{"formula": "bare, unpassivated (101̄0) GaN", "case": "W atom (bonded to 6 F, and to N of the surface) of intact adsorbed WF6, surface coverage 1.01 nm⁻²", "xc": "r²SCAN on r²SCAN+rVV10 geometries", "remark": "partly dissociated, with a bond stretched by over 18%", "ground-state q_Bader(W) [e]": 3.21}
{"formula": "missing oxygen atom in amorphous In-Ga-Zn oxide with In, Ga and Zn in the atomic ratio 3:2:1", "case": "N = 174 atoms, sample 6", "xc": "HSE06 + transition-state theory with r²SCAN prefactors", "remark": "a learned potential made the glass; not checked against measurements; corrected for the glass's own relaxation", "log10 of the defect diffusion coefficient in cm²/s for charge state +2 at 100 °C": -22.7, "log10 of the defect diffusion coefficient in cm²/s for charge state +2 at 200 °C": -17.7, "log10 of the defect diffusion coefficient in cm²/s for charge state +2 at 300 °C": -14.4, "log10 of the defect diffusion coefficient in cm²/s for charge state +2 at 400 °C": -12.0}
{"formula": "the reaction CH3CH2I* → C2H5* + I* on Pt(111)", "xc": "harmonic transition-state theory on optB88-vdW//rev-vdW-DF2", "remark": "the same calculation in rev-vdW-DF2 missed its lab check on barriers; further bonds break past the saddle", "log10 of the forward rate coefficient in s⁻¹ at 200 °C": 10.6, "log10 of the forward rate coefficient in s⁻¹ at 300 °C": 11.0, "log10 of the forward rate coefficient in s⁻¹ at 400 °C": 11.2, "log10 k_b (s⁻¹ per site, unit coverages) at 300 °C": 1.1, "log10 of the fraction of gas-phase collisions with the surface that lead to reaction at 300 °C": 0.0}
{"formula": "an extra Ta atom in amorphous Ni60Nb40", "case": "relaxed from the largest voids, mean over sites", "xc": "r2SCAN", "remark": "a learned potential made the glass", "net Bader charge on Ta at the saddle point of the lowest-barrier jump [e]": 0.59, "Bader atomic volume of Ta at the saddle point of the lowest-barrier jump [Å³]": 15.9, "on-site magnetic moment of tantalum at the saddle point of the lowest-activation-energy hop [μ_B]": 0, "distance between Ta and the closest neighboring atom at the saddle point of the lowest-barrier jump [Å]": 2.38}
{"formula": "Al diffusing along the (112̄2)[11̄00] STGB of hcp Ru", "xc": "PBEsol", "remark": "the same calculation in r2SCAN missed its lab check", "activation energy for diffusion along [11̄00] (including any defect formation energy) [eV]": 4.37, "activation energy for diffusion along [112̄3̄] (including any defect formation energy) [eV]": 3.82, "minimum activation energy over directions, referenced to bulk diffusion [eV]": -1.22, "Q_gb,min − Q_bulk + E_seg [eV]": -1.56}
{"formula": "an N vacancy with added H near the interface of Al2O3 on GaN(0001)", "case": "1.5 Å into the GaN from interface 1, the Ga face, (0001), of GaN against Al2O3", "xc": "r2SCAN", "remark": "one site in one model; the defect moves or rebonds away from this site; includes a wider rearrangement of the stack; the passivant doesn't stay bonded at the defect; its depth differs with its charge; not checked against measurements", "H binding energy, E_F at the valence band top of GaN, reference interstitial H 5.1 Å into GaN, positive when bound [eV]": 0.27, "H trapping energy relative to the H interstitial 5.1 Å into GaN (positive = bound), E_F at the gap center of GaN [eV]": 0.75}
{"formula": "zircon (ZrSiO₄)", "case": "potassium at an interstitial site (Kᵢ), lowest-energy structure on the migration pathway", "xc": "HSE06", "remark": "not checked against measurements", "ΔV_rel (q = +1, E_F = E_V) [Å³]": 16.2, "relaxation volume of the defect with charge +1, electron chemical potential at the CBM [Å³]": 20.6}
{"formula": "polar o-HfO₂ with 6.25% of the cations replaced by Gd and 1.56% of the O sites left vacant as compensation", "case": "(111) layer under equibiaxial strain of -2%, one Hf₃₀Gd₂O₆₃ special quasi-random cell, domain-wall-free switching with interchange of spacer and polar sublayers", "xc": "PBEsol", "remark": "not checked against measurements", "activation barrier for ferroelectric switching [meV per formula unit]": 56.1, "ΔE(reversed − initial), same dopant site occupancy [meV per formula unit]": 19.7, "half the switched polarization along c [μC/cm2]": 53.3}
{"formula": "amorphous In-Zn oxide (In:Zn = 2:1)", "case": "Zn atom (neighbours O at 2.00, 2.03, 2.10 and 2.13 Å; H at 1.91 Å; nearest metal In at 2.97 Å; 1.91 Å from the defect) at interstitial H (charge -1; as H on metal; nearest metals Zn at 1.9 Å, In at 2.0 Å, Zn at 2.1 Å, Zn at 2.8 Å and In at 3.3 Å)", "xc": "r²SCAN ΔSCF", "remark": "not checked against measurements; a learned potential made the glass; usually not the lowest form at this charge; without the cell's charged background, about 0.2 eV higher per unit of positive charge", "Zn 2p core-level binding energy shift relative to the Zn average in the defect-free film [eV]": -0.09}
{"formula": "AlN", "case": "magnesium-magnesium pair (Mg_{Al}–Mg_{Al}), most favourable atomic arrangement for each defect charge", "xc": "DD-r²SCAN", "remark": "not checked against measurements", "V_rel (q = 0) [Å³]": 10.6, "rate of change of formation energy with (001) in-plane biaxial tensile strain at charge 0 [meV/%]": -369, "strain sensitivity of the defect formation energy under [100] uniaxial tensile stress, signed minimum over orientations (q = 0) [meV/%]": -136, "rate of change of the formation energy with uniaxial-stress tensile strain along [100], q = 0, highest value over orientations [meV/%]": -129}
{"formula": "phosphosilicate glass with one P to eight Si (modelled as Si32P4O74)", "case": "reaction P-O + CH3OH → P-OCH3 + H-O of one molecule with one P-O bond, at one 1.58 Å bond picked for a low transition state, with the attacked P bonded to 4 O, and the leaving O to 1 P and 1 Si at an angle of 137° to the bond", "xc": "r²SCAN+rVV10", "remark": "the glass is a bond-switching model", "zero-point vibrational energy correction for the pre-reactive complex with respect to the separated molecule and glass [eV]": 0.04, "ZPE correction to the reaction energy (from the gas-phase molecule and pristine glass) [eV]": 0.11}
{"formula": "B diffusion into the Si/Ti-terminated Ti₅Si₃(0001) surface", "case": "2.1 B atoms/nm², from the lowest-energy site within 2.15 Å below the surface to the lowest-energy site at a depth of 2.15–4.3 Å", "xc": "r²SCAN+rVV10 + harmonic transition-state theory on rescaled rev-vdW-DF2 geometries and vibrations", "remark": "not checked against measurements; the slab may have a lower magnetic state", "rate constant at 200 °C expressed as log₁₀(k/s⁻¹)": -25.6, "rate constant at 300 °C expressed as log₁₀(k/s⁻¹)": -18.8, "rate constant at 400 °C expressed as log₁₀(k/s⁻¹)": -14.1}
{"formula": "hydroxylated (0001) slab of hexagonal La₂O₃ (OH coverage: 10.0 nm⁻²)", "case": "surface O atom (bonded to H and 2 La, and to Zr of the adsorbate; 0.2 Å above the adsorbate-free surface's top heavy atom) beside the adsorbed product of the step O-Zr(NEtMe)3* + H2O → O-Zr(NEtMe)2(OH)* + HNEtMe (earlier: Zr(NEtMe)4 binds at O-H and loses NEtMe as HNEtMe), surface coverage 0.83 nm⁻²", "xc": "r²SCAN ΔSCF on r²SCAN+rVV10 geometries", "remark": "its lab check passed, but had no case like this; one of several forms of this termination; the surface is metastable, as it has a lower form; the substrate's O line converged slowly; the product may have lower forms; a little less sure, as it converged slowly", "O 1s core-level shift with respect to the substrate line [eV]": 2.85, "final-state (screening) contribution to the O 1s binding energy shift from the substrate line [eV]": 1.23}
{"formula": "amorphous In2O3", "case": "one He atom, at one cell's bottleneck, in a ring of 4 In and 4 O atoms, centred 1.41 Å from the nearest atom of the undisturbed glass, closest contact He to In 2.17 Å", "xc": "rev-vdW-DF2 on r²SCAN+rVV10 geometries", "remark": "not checked against measurements; a learned potential made the glass; bonds of the glass change", "energy barrier for permeation from the gas phase to the highest saddle point on the most favourable path through the glass [eV]": 1.48, "diffusion energy barrier ΔE_diff (top of the easiest pathway through the glass, with the lowest-energy site as zero) [eV]": 1.22}
{"formula": "MoO adsorbed on Si-terminated Mo3Si(110) precovered with 11.8 O per nm²", "case": "1.35 nm² cell", "xc": "optB88-vdW//rev-vdW-DF2", "remark": "the same calculation in rev-vdW-DF2 missed its lab check on clean surfaces; the surface itself rearranges; the layer rearranges into a higher form than its reference, and a lower one may exist; the layer has a lower arrangement that the search missed", "E_form (ref. Mo(s), H₂O(g), H₂(g)) [eV]": 0.26}
{"formula": "clean β-Si₃N₄(0001) surface", "case": "C atom (in CH3; bonded to 3 H, and to Si of the surface) of reacted SiMe3(NHSiMe3) (split into C5H16NSi2 (on N and Si) and CH3 (on Si)), surface coverage 0.67 nm⁻²", "xc": "HSE06 ΔSCF on r²SCAN+rVV10 geometries", "remark": "not checked against measurements; the surface is metastable, as it has a lower form; other products may be lower", "core-level C 1s binding-energy shift (relative to C bonded to 3 H and Si in gaseous SiMe3(NHSiMe3)) [eV]": -0.57}